Q: What does r2SCAN meta-GGA give for Sr3Ni2O5 (Immm)?
A: The theoretical density is 5.599 g/cc, the average distance from each atom to its closest neighbor is 2.100 Å, the cell length a is 3.557 Å, the b-axis lattice constant is 3.787 Å, the lattice constant c is 20.27 Å and the average distance from the Ni site to its 4 nearest neighbors is 1.910 Å.

Task: estimate the r2SCAN+rVV10 result for C5H12Se4 (I-4).
Answer: theoretical density 2.470 g/cc, average distance from each atom to its closest neighbor 1.257 Å, cell length a 7.939 Å and average distance from the Se site to its first coordination shell 1.474 Å

Q: What does DFT (PBEsol) give for Ag3TeS3F (R3m)?
A: The theoretical density is 5.154 g/cc, the average distance from each atom to its closest neighbor is 2.374 Å, the cell length a is 7.525 Å, the lattice constant c is 11.16 Å and the average distance from the Ag site to its 4 nearest neighbors is 2.435 Å.

Task: estimate the rVV10 result for C16H4Cl4As4 (P-1) (at 1.5 GPa).
Answer: theoretical density 2.702 g/cc

Task: estimate the r2SCAN meta-GGA result for ordered CdS0.2Se0.6Te0.2 (R3m).
Answer: theoretical density 6.784 g/cc, average distance from each atom to its closest neighbor 2.837 Å, cell length a 4.036 Å, lattice constant c 49.89 Å and average distance from the Cd site to its 6 nearest neighbors 2.865 Å

Measurements on SnSe2 (trigonal, P-3m1) find a density of 6.01 g/cm³.
Q: What does r2SCAN+D3(BJ) give for SnSe2 (R-3m)?
A: The theoretical density is 5.828 g/cc, the average distance from each atom to its closest neighbor is 2.713 Å, the cell length a is 3.826 Å, the lattice constant c is 37.31 Å and the average distance from the Sn site to its 6 nearest neighbors is 2.713 Å.

In the lab, CS2 (Cmce) shows a density of 1.554 g/cm³.
Task: estimate the r2SCAN+D3(BJ) result for CS2 (R-3c).
Answer: theoretical density 1.607 g/cc, average distance from each atom to its closest neighbor 1.551 Å, cell length a 11.98 Å, lattice constant c 15.20 Å and average distance from the S site to its first coordination shell 1.551 Å

Task: estimate the r2SCAN meta-GGA result for ZrAu4 (I4/m).
Answer: theoretical density 16.19 g/cc, average distance from each atom to its closest neighbor 2.888 Å, cell length a 6.629 Å, lattice constant c 4.105 Å and average distance from the Zr site to its 12 nearest neighbors 2.932 Å

Q: What does r2SCAN meta-GGA give for LiAlSe2 (R3m)?
A: The theoretical density is 3.457 g/cc, the average distance from each atom to its closest neighbor is 2.357 Å, the cell length a is 3.975 Å, the lattice constant c is 20.20 Å and the average distance from the Li site to its 4 nearest neighbors is 2.484 Å.

Q: What does r2SCAN meta-GGA give for ZrRuFeSn (P42/mmc)?
A: The theoretical density is 9.588 g/cc and the average distance from each atom to its closest neighbor is 2.743 Å.

Q: What does r2SCAN meta-GGA give for Ru5Ni2Ge4 (P3m1)?
A: The theoretical density is 9.924 g/cc, the average distance from each atom to its closest neighbor is 2.478 Å, the cell length a is 4.096 Å, the lattice constant c is 10.52 Å and the average distance from the Ru site to its first coordination shell is 2.692 Å.

Q: What does HSE06 hybrid DFT give for Na3TeF (Pm-3m) (+1% biaxial strain in the (001) plane)?
A: The theoretical density is 3.418 g/cc, the average distance from each atom to its closest neighbor is 2.546 Å, the distance from sodium to the closest atom in its first coordination shell is 2.333 Å, the longest Na–neighbour distance in the first coordination sphere is 2.369 Å and the (001) out-of-plane strain is -0.544 %.

Task: estimate the r2SCAN meta-GGA result for HfPd5Al4 (P4/mmm).
Answer: theoretical density 9.116 g/cc, average distance from each atom to its closest neighbor 2.655 Å, cell length a 3.053 Å and average distance from the Hf site to its 14 nearest neighbors 3.027 Å

In experiments on MgS (Fm-3m), the density is 2.68 g/cm³ (cubic, 298 K) and a = 5.19 Å (cF8).
Task: estimate the r2SCAN meta-GGA result for rocksalt MgS (Fm-3m).
Answer: theoretical density 2.658 g/cc, average distance from each atom to its closest neighbor 2.602 Å, cell length a 5.203 Å and minimum distance from Mg to any other atom 2.602 Å

Q: What does HSE06 hybrid DFT give for ordered Ga0.5Al0.5Sb (Pmm2)?
A: The theoretical density is 4.844 g/cc, the average distance from each atom to its closest neighbor is 2.664 Å, the cell length a is 4.353 Å, the b-axis lattice constant is 4.353 Å and the lattice constant c is 18.47 Å.

Task: estimate the r2SCAN meta-GGA result for TiPt2Si6 (P-3m1).
Answer: theoretical density 6.955 g/cc, average distance from each atom to its closest neighbor 2.489 Å, cell length a 3.839 Å, lattice constant c 11.34 Å and average distance from the Pt site to its 8 nearest neighbors 2.500 Å